{"formula": "single silver adatom on ruthenium (0001) subjected to 3% in-plane biaxial compression", "xc": "r2SCAN+rVV10", "minimum adatom–Ru distance at the TS of the lowest-barrier hop [Å]": 2.66, "Δz from the clean surface's topmost atom, at the saddle point of the hop with the lowest activation energy [Å]": 2.28, "QTAIM (Bader) charge at the saddle point of the lowest-barrier hop [e]": 0.08, "unsigned Hirshfeld spin moment of the adatom in the transition state for the easiest hop [μB]": 0.00}